Ba4In6O13 (space group Iba2, orthorhombic)
functional: HSE06
calculated band gap: 1.76 eV

Ti2SnO6 (space group P42/mnm)
functional: HSE06
calculated band gap: 3.27 eV

In2Nb3S6 (space group P-62m, hexagonal)
functional: r2SCAN
calculated band gap: 0.00 eV

Mg3Ni (space group P42/mnm)
functional: revTPSS
calculated band gap: 0.00 eV

HgCd2Se2S (space group Cmc2_1, orthorhombic)
functional: GW (G0W0@HSE06)
calculated band gap: 1.55 eV

Mg2WO5 (space group Cmcm)
functional: HSE06
calculated band gap: 3.91 eV

CuBe2GaTe4 (space group I-4, tetragonal)
functional: HSE06+D3
calculated band gap: 1.59 eV

barium pernitride (BaN2) (space group C2/c, monoclinic)
functional: r2SCAN
calculated band gap: 0.00 eV